At the DFT-PBE level, zinc-blende GaBi [F-43m] (at 2 GPa) shows a volume of 32.0 Å³/atom. At the optB88-vdW level, hcp Li [P63/mmc] (-1% uniaxial strain along [11-20]) shows a lowest optical phonon at the zone centre (negative if imaginary) of 134.6 cm⁻¹.